Calculated properties

Ag₂MnO₃ (P4₁2₁2, no. 92) by r2SCAN+U => calculated least direct gap 0.56 eV, calculated band gap with spin-orbit coupling 0.23 eV
Cu₂BeSiS₄ (I4̄2m, no. 121) by Boltzmann equation in r2SCAN => share of the lattice thermal conductivity that is tunnelling between modes at 300 K by the Boltzmann equation in r2SCAN 1.71 %, ratio of the best direction's lattice thermal conductivity to the worst's at 300 K by the Boltzmann equation in r2SCAN 1.14, lattice thermal conductivity in its worst direction at 300 K by the Boltzmann equation in r2SCAN 9.19 W/(m K), mean width of the phonons, as a share of their frequency, at 300 K by the Boltzmann equation in r2SCAN 2.12 %, mean lattice thermal conductivity in r2SCAN at 300 K 10.0 W/(m K)